Relaxed structures from a DFT study of the reaction NH3(g) + CH3* → NH2* + CH4(g) (exchange with a surface group; the molecule's H atom bonds to the surface group's C atom, and the rest of the molecule stays on the surface) at a surface Al atom next to Ga on otherwise H-covered GaN(0001)

They can include metastable forms and reference structures, such as a clean host or a free molecule. Learned potentials proposed many of the starting structures, and made any amorphous part.

A slab (AlB3CF9Ga47H23N49), relaxed in r2SCAN+rVV10 with the first 45 atoms held:
133
Lattice="11.0051 0 0 -5.5026 9.5307 0 0 0 27.5" pbc="T T F"
F 3.091 1.156 6
F 8.459 2.099 6
F -0.544 3.099 6
F -2.412 4.332 6
F 2.956 5.276 6
F 4.958 6.276 6
F 3.091 7.509 6
F -2.546 8.453 6
F -0.544 9.453 6
B 3.668 0 6.457
B -1.834 3.177 6.457
B 3.668 6.354 6.457
H 9.171 0 6.987
H 0.917 1.588 6.987
H 6.42 1.588 6.987
H 3.668 3.177 6.987
H 0.917 4.765 6.987
H 6.42 4.765 6.987
H -1.834 6.354 6.987
H -4.585 7.942 6.987
H 0.917 7.942 6.987
N 3.668 0 7.997
N 9.171 0 7.997
N 0.917 1.588 7.997
N 6.42 1.588 7.997
N -1.834 3.177 7.997
N 3.668 3.177 7.997
N 0.917 4.765 7.997
N 6.42 4.765 7.997
N -1.834 6.354 7.997
N 3.668 6.354 7.997
N -4.585 7.942 7.997
N 0.917 7.942 7.997
Ga 1.834 0 8.635
Ga 7.337 0 8.635
Ga -0.917 1.588 8.635
Ga 4.586 1.588 8.635
Ga 1.834 3.177 8.635
Ga 7.337 3.177 8.635
Ga -0.917 4.765 8.635
Ga 4.585 4.765 8.635
Ga -3.668 6.354 8.635
Ga 1.834 6.354 8.635
Ga -0.917 7.942 8.635
Ga 4.585 7.942 8.635
N 1.829 0 10.577
N 7.335 0 10.567
N -0.914 1.585 10.581
N 4.588 1.593 10.575
N 1.835 3.176 10.566
N 7.332 3.175 10.581
N -0.915 4.769 10.581
N 4.587 4.761 10.581
N -3.668 6.355 10.566
N 1.83 6.353 10.581
N -0.914 7.939 10.576
N 4.588 7.946 10.581
Ga 3.669 0.002 11.221
Ga 9.169 0 11.223
Ga 0.921 1.588 11.229
Ga 6.415 1.587 11.23
Ga -1.835 3.177 11.223
Ga 3.668 3.173 11.228
Ga 0.919 4.763 11.225
Ga 6.421 4.767 11.222
Ga -1.834 6.358 11.226
Ga 3.668 6.354 11.223
Ga -4.583 7.944 11.227
Ga 0.915 7.943 11.227
N 3.67 0.004 13.168
N 0.925 1.592 13.165
N 6.413 1.581 13.167
N 3.663 3.17 13.162
N 9.17 3.177 13.19
N 0.921 4.758 13.164
N 6.423 4.77 13.159
N -1.839 6.361 13.161
N 3.668 6.354 13.193
N -4.578 7.942 13.162
N 0.915 7.948 13.163
N 3.663 9.53 13.161
Ga 1.834 0.001 13.822
Ga -0.899 1.563 13.797
Ga 4.584 1.591 13.834
Ga 7.305 3.173 13.798
Ga 4.6 4.736 13.794
Ga -0.906 4.795 13.796
Ga -3.667 6.356 13.842
Ga 1.802 6.357 13.801
Ga -0.917 7.943 13.821
Ga 4.604 7.967 13.799
Ga 1.832 9.53 13.843
Ga 1.835 3.175 13.854
N 1.825 0 15.754
N 7.336 0 15.756
N -0.905 1.567 15.76
N 4.569 1.633 15.779
N 1.871 3.178 15.775
N 7.312 3.176 15.763
N 4.583 4.719 15.76
N -0.903 4.785 15.76
N 1.811 6.351 15.768
N 7.334 6.35 15.755
N -0.913 7.94 15.752
N 4.597 7.957 15.767
Ga -1.835 3.176 16.028
Ga 3.672 6.342 16.029
Ga 3.669 0.009 16.292
Al 3.656 3.181 16.449
Ga 9.143 0 16.511
Ga 0.937 1.597 16.488
Ga 6.415 1.569 16.491
Ga 0.931 4.736 16.514
Ga 6.429 4.787 16.505
Ga -1.85 6.366 16.485
Ga -4.566 7.933 16.483
Ga 0.915 7.961 16.484
H 0.902 1.544 18.045
H 6.43 1.543 18.049
H -1.834 6.391 18.044
H -4.542 7.959 18.046
H 0.878 7.963 18.047
H 0.872 4.773 18.063
H 6.427 4.775 18.056
H 3.673 9.527 18.061
N -1.835 9.475 18.33
C 3.658 3.282 18.425
H 3.721 0.88 18.73
H -1.037 8.933 18.662
H -2.688 9.027 18.663
H 3.577 4.326 18.751
H 2.802 2.779 18.89
H 4.581 2.912 18.883

A slab (AlB3F9Ga47H19N49), relaxed in r2SCAN+rVV10 with the first 45 atoms held:
128
Lattice="11.0051 0 0 -5.5026 9.5307 0 0 0 27.5" pbc="T T F"
F 3.091 1.156 6
F 8.459 2.099 6
F -0.544 3.099 6
F -2.412 4.332 6
F 2.956 5.276 6
F 4.958 6.276 6
F 3.091 7.509 6
F -2.546 8.453 6
F -0.544 9.453 6
B 3.668 0 6.457
B -1.834 3.177 6.457
B 3.668 6.354 6.457
H 9.171 0 6.987
H 0.917 1.588 6.987
H 6.42 1.588 6.987
H 3.668 3.177 6.987
H 0.917 4.765 6.987
H 6.42 4.765 6.987
H -1.834 6.354 6.987
H -4.585 7.942 6.987
H 0.917 7.942 6.987
N 3.668 0 7.997
N 9.171 0 7.997
N 0.917 1.588 7.997
N 6.42 1.588 7.997
N -1.834 3.177 7.997
N 3.668 3.177 7.997
N 0.917 4.765 7.997
N 6.42 4.765 7.997
N -1.834 6.354 7.997
N 3.668 6.354 7.997
N -4.585 7.942 7.997
N 0.917 7.942 7.997
Ga 1.834 0 8.635
Ga 7.337 0 8.635
Ga -0.917 1.588 8.635
Ga 4.586 1.588 8.635
Ga 1.834 3.177 8.635
Ga 7.337 3.177 8.635
Ga -0.917 4.765 8.635
Ga 4.585 4.765 8.635
Ga -3.668 6.354 8.635
Ga 1.834 6.354 8.635
Ga -0.917 7.942 8.635
Ga 4.585 7.942 8.635
N 4.589 1.592 10.575
N 10.088 1.585 10.581
N 1.829 3.177 10.564
N 7.335 3.189 10.576
N -0.915 4.779 10.585
N 4.588 4.766 10.579
N -3.665 6.354 10.575
N 1.831 6.356 10.589
N -0.915 7.934 10.573
N 4.59 7.938 10.584
N -3.679 9.528 10.573
N 1.836 9.518 10.561
Ga 0.919 1.585 11.226
Ga 6.435 1.586 11.195
Ga -1.831 3.185 11.219
Ga 3.664 3.182 11.212
Ga 0.917 4.766 11.229
Ga 6.415 4.772 11.234
Ga -1.834 6.364 11.249
Ga 3.669 6.35 11.238
Ga -4.582 7.942 11.239
Ga 0.905 7.941 11.239
Ga -1.84 9.521 11.207
Ga 3.669 9.523 11.22
N 6.462 1.579 13.113
N 3.655 3.176 13.141
N -1.845 9.524 13.146
N 0.92 1.587 13.161
N -1.827 3.192 13.184
N 0.922 4.761 13.169
N 6.405 4.774 13.182
N 3.669 6.34 13.218
N -1.838 6.377 13.197
N -4.576 7.94 13.177
N 0.892 7.947 13.181
N 3.669 9.514 13.154
Ga 4.62 1.58 13.701
Ga 1.833 0.003 13.836
Ga 10.095 1.562 13.778
Ga 1.828 3.169 13.838
Ga 7.314 3.177 13.782
Ga 4.584 4.715 13.836
Ga -0.9 4.806 13.813
Ga 1.796 6.362 13.815
Ga 4.607 7.957 13.817
Ga 1.839 9.522 13.83
Ga 7.334 6.356 13.873
Ga -0.935 7.972 13.887
N 4.677 1.633 15.575
N 10.067 1.566 15.727
N 7.33 3.196 15.742
N 1.847 9.516 15.741
N 1.811 0.02 15.773
N 1.862 3.152 15.769
N -0.887 4.806 15.782
N 7.321 6.342 15.789
N 1.796 6.36 15.774
N 4.598 7.931 15.78
N 4.528 4.648 15.87
N -0.958 8.024 15.855
Ga -1.824 3.195 16.023
Ga 3.655 6.324 16.063
Ga 3.65 0.182 16.342
Al 3.641 2.986 16.337
Ga 6.448 1.571 16.408
Ga 0.872 1.593 16.482
Ga 0.95 4.739 16.515
Ga 6.428 4.767 16.533
Ga -1.86 6.393 16.545
Ga -4.561 7.939 16.523
Ga 0.905 7.984 16.529
Ga 3.639 9.518 16.505
N 3.517 1.698 17.848
H 0.724 1.631 18.03
H 6.371 1.597 17.968
H 9.177 0.016 18.053
H 0.999 4.726 18.069
H 6.415 4.705 18.086
H -1.84 6.324 18.094
H -4.571 7.969 18.075
H 0.963 7.961 18.079
H 4.377 1.647 18.394
H 2.743 1.693 18.507
